DFT results

With r2SCAN meta-GGA, we obtain for a Ga atom (bonded to 4 O; 3.10 Å from the defect) at an O vacancy holding one H (charge +1; as H on metal; the missing O was bonded to 1 In, 1 Ga and 2 Zn; nearest metals Zn at 1.8 Å, In at 2.2 Å, Zn at 2.3 Å, Zn at 3.0 Å and Ga at 3.1 Å) in a-InGaZnO4 (cooling rate 3 K/ps) (remark: not checked against measurements; a learned potential made the glass; without the cell's charged background, about 0.2 eV higher per unit of positive charge; with the core hole its sign may differ) an initial-state Ga 1s core-level binding energy shift relative to the Ga average in the defect-free film of -0.05 eV and an initial-state ΔBE(Ga 1s) vs. the same atom without the defect of -0.21 eV.